First-principles data

| formula | space group | case | functional | remark | conduction band minimum below the vacuum level [eV] |
|---|---|---|---|---|---|
| PtRb2As2(010) | Cmcm | outermost layer Rb, subsurface 2 As, from the bulk band edges | hybrid DFT (HSE06) | The ionisation energy lies outside the usual range, so it may be wrong | 0.7 |
| Nb2Se9 | P-1 | (01-1) surface, ending in 3 Se over 2 Se, from the bulk band edges | hybrid DFT (HSE06) | - | 3.8 |